Computed values

Compound & System & Functional & Result \\
\hline
first intermediate (INT1) of the HF$_{2}$⁻-induced Si-Si bond cleavage in Si(OH)$_{3}$-SiH(SiH$_{3}$)$_{2}$ (silicon cluster model) in water & 3 further explicit waters, etchant at 1 mol/L, associative path; at this point: adduct & B3LYP-D4/C-PCM & internuclear distance of the scissile Si–Si bond to the leaving group 2.361 Å; new-bond length d(Si–F) 1.765 Å; new bond–leaving group bond angle 88 degrees \\
the first intermediate in the aqueous cleavage of the Si-Si bond of SiF3-SiH(SiH3)2 (a cluster model of silicon) by HF & 3 further explicit waters, etchant at 1 mol/L, associative path; at this point: adduct & B3LYP-D4/C-PCM & internuclear distance of the scissile Si–Si bond to the leaving group 2.341 Å \\
first intermediate in the aqueous cleavage of the Si-Si bond of Si(OH)F-Si on an edge of a ten-atom cage cut from silicon and capped with H, as on a (100) face (a cluster model of silicon) by F⁻ with NH4⁺ & 3 further explicit waters, etchant at 1 mol/L, its parts already together, associative path; at this point: adduct & B3LYP-D4/C-PCM & internuclear distance of the scissile Si–Si bond to the leaving group 2.366 Å \\
second transition state in the aqueous cleavage of the Si-Si bond of Si(SiH3)2F-SiH3 (a cluster model of silicon) by HF2⁻ with NH4⁺ & 3 further explicit waters, etchant at 1 mol/L, its parts already together, associative path; at this point: Si-Si breaks and 2 H transfers & B3LYP-D4/C-PCM & internuclear distance of the scissile Si–Si bond to the leaving group 3.634 Å; magnitude of the imaginary frequency ν‡ 318 1/cm \\
third transition state in the aqueous cleavage of the Si-Si bond of SiH(OH)2-SiH3 (a cluster model of silicon) by HF2⁻ with NH4⁺ & 3 further explicit waters, etchant at 1 mol/L, its parts already together, associative path; at this point: 3 H transfers & B3LYP-D4/C-PCM & internuclear distance of the scissile Si–Si bond to the leaving group 4.118 Å; magnitude of the imaginary frequency ν‡ 417 1/cm \\
TS-1 of Si-Si bond breaking by the F⁻ anion in the silicon model cluster SiH(SiH$_{3}$)$_{2}$-SiH$_{3}$ in aqueous solution & 4 further explicit waters, etchant at 1 mol/L, associative path; at this point: Si-F forms & B3LYP-D4/C-PCM & internuclear distance of the scissile Si–Si bond to the leaving group 2.430 Å; magnitude of the imaginary frequency ν‡ 67 1/cm; length of the forming Si–F bond 2.098 Å; attack angle relative to the bond to the leaving group 177 degrees \\
the second transition state in the aqueous oxidation of the Si-Si bond of SiF2-Si on an edge of a ten-atom cage cut from silicon and capped with H, as on a (100) face (a cluster model of silicon) by H2O2 with HF & 3 further explicit waters, etchant at 1 mol/L, its parts already together, multistep oxidation; at this point: Si-O forms, Si-Si breaks, O-O breaks and H transfer & B3LYP-D4/C-PCM & internuclear distance of the scissile Si–Si bond to the leaving group 2.474 Å; magnitude of the imaginary frequency ν‡ 263 1/cm \\
intermediate in the aqueous oxidation of the Si-Si bond of SiH(SiH3)F-SiH3 (a cluster model of silicon) by H2O2 with NH3 & 3 further explicit waters, etchant at 1 mol/L, its parts already together, multistep oxidation; at this point: adduct & B3LYP-D4/C-PCM & internuclear distance of the scissile Si–Si bond to the leaving group 2.357 Å; new-bond length d(Si–O) 1.887 Å; new bond–leaving group bond angle 92 degrees \\